Rb₂ThSnS₄ (#10), neutral S vacancy (next to 2 Sn and 1 Th), cell size N_atoms = 32
functional: DFT-HSE06
calculated largest energy gap near the Fermi level: 1.003 eV
calculated energy separation between the highest filled and lowest empty states: 1.003 eV

K₆InTe₄Cl (#186), Te-site I (4-fold site), substituted fraction x = 1/8
functional: DFT-HSE06
calculated largest energy gap near the Fermi level: 1.767 eV
calculated energy separation between the highest filled and lowest empty states: 0.592 eV
net spin magnetisation per cell: 1 Bohr magnetons
maximum local spin moment: 0.238 Bohr magnetons

ordered Ga₀.₄Al₀.₆P (#5), Al-site Cd (site 2 of 2), substituted fraction x = 1/9
functional: mBJ
calculated largest energy gap near the Fermi level: 2.284 eV
calculated energy separation between the highest filled and lowest empty states: 0.000 eV

Rb₂LiAs (#63)
functional: vdW-DF-cx
calculated largest energy gap near the Fermi level: 0.671 eV
calculated energy separation between the highest filled and lowest empty states: 0.671 eV